First-principles data

With B2GP-PLYP-D3(BJ)//ωB97X-D3(BJ), we obtain for the gas-phase dissociative ionization e⁻ + IrCp(C4H6) → Ir(C4H6) + Cp⁺ + 2 e⁻ (ligand: butadiene) (remark: not checked against measurements) a thermodynamic threshold energy at 0 K of 13.92 eV.
With binary-encounter-Bethe (BEB) theory on Hartree-Fock orbitals with an ωB97M-V threshold, we obtain for gaseous Al(Me-amd) (name: (N,N'-dimethylacetamidinato)aluminium) (remark: not checked against measurements) an ionization rate constant K_iz for Maxwellian electrons at T_e = 2 eV of 1.8e-15 m³/s, an ionization rate constant K_iz for Maxwellian electrons at T_e = 3 eV of 8.2e-15 m³/s, an ionization rate constant K_iz for Maxwellian electrons at T_e = 5 eV of 3.5e-14 m³/s and an ionization rate constant K_iz for Maxwellian electrons at T_e = 10 eV of 1.4e-13 m³/s.
With ωB97M-V/C-PCM//B3LYP-D4, we obtain for the H₃PO₄-induced splitting of the Si–N bond in a water-solvated silicon nitride cluster (Si(OH)₃-NH₂) (microsolvated by 4 extra waters, 1 mol/L etchant, associative route) (remark: this method missed its lab check) a ΔG of the reactant complex vs. separated reactants (25 °C) of -6.8 kJ mol⁻¹, a free energy of the Si–O bond-forming transition state TS1 relative to the isolated reactants at 25 °C of 1.6 kJ mol⁻¹, a Gibbs free energy change for forming the intermediate adduct from the separated reactants at 25 °C of -26.1 kJ mol⁻¹, a Gibbs energy at 25 °C of the second transition state, where the silicon–nitrogen bond breaks, referenced to infinitely separated reactants of -13.6 kJ mol⁻¹ and a Gibbs free energy of the product complex relative to the separated reactants at 25 °C of -69.1 kJ mol⁻¹.
Calculations on perovskite SrTiO3 with 6 Hf for Ti in 8 formula units (one quasi-random cell, stress-free, space group P21, pseudocubic axes a ≤ b ≤ c) with PBEsol on r2SCAN+rVV10 geometries (remark: not checked against measurements) yield a ⟨Z*_aa⟩ of Sr of 2.54 e, a bb component of the Born effective charge tensor averaged over Sr sites of 2.55 e, a mean Sr Born charge Z* parallel to the c axis of 2.48 e, a ⟨Z*_aa⟩ of Hf of 5.94 e, a bb component of the Born effective charge tensor averaged over Hf sites of 5.95 e and a mean Hf Born charge Z* parallel to the c axis of 5.74 e.
Calculations on an In atom (bonded to 6 O at 2.10 to 2.22 Å) in amorphous multicomponent oxide with In, Ga and Zn cations in a mole ratio of 1:2:1 (quenched structure 3, no defects) with HSE06 on r2SCAN geometries (remark: such values missed their lab check, which had only other elements; a learned potential made the glass) yield a quadrupole coupling constant C_Q of ¹¹⁵In of -163 MHz.
Calculations on the reaction RuCp2 → C10H9Ru* + H* (by C-H scission, with the H going to the surface's N; RuCp2 = bis(cyclopentadienyl)ruthenium) at a full inhibitor layer of 3-hexyne (bound by hexyne → C6H9* + ½ H2; 2.8 per nm²) on pristine TiN(100) (supercell area 1.78 nm², p_gas = 10 Pa) with transition-state theory on optB88-vdW//r2SCAN+rVV10 (remark: not checked against measurements; a spectator ligand has slipped on or left its metal; an unconfirmed saddle; its electronic state is in doubt; the product can fall back, so it assumes a further step that takes 1 s; with estimated vibrations) yield a log10 of the net turnover frequency in s⁻¹ at 150 °C, neglecting competing reactions of -39.1, a log10 of the net turnover frequency in s⁻¹ at 250 °C, neglecting competing reactions of -33.9 and a log10 of the net turnover frequency in s⁻¹ at 350 °C, neglecting competing reactions of -30.4.
With DFT-LDA, we obtain for Y-doped rutile TiO₂ with 2 Y replacing Ti and 1 O vacancy per 8 formula units (lowest arrangement found, (110) film clamped to the lattice of SnO2, space group Imm2, the ideal rutile cell's axes a ≤ b) (remark: not checked against measurements; for one orientation of the dopants; undoped rutile TiO2 comes out much too soft; includes local shifts around the defects) a mean polar off-centring of titanium along the a axis of 0.073 Å, an average polar displacement of Ti along b of 0.073 Å, an average c-axis polar displacement of titanium atoms of 0.000 Å and an ionic dipole moment per unit volume from formal charges of 10.2 μC/cm².
With HSE06 (partly with r2SCAN force constants) + T-matrix and Boltzmann transport, we obtain for an aluminum interstitial defect in wurtzite gallium(III) nitride (defect charge +3, concentration 1e20 cm⁻³, carrier-phonon scattering not included) (remark: the same calculation in r2SCAN missed its lab check on dopants that give free carriers; the defect's scattering is probably a little low) a lattice thermal conductivity perpendicular to the c axis at 300 K of 79.4 W/(m K) and a c-axis lattice thermal conductivity κ_L at 300 K of 75.7 W/(m K).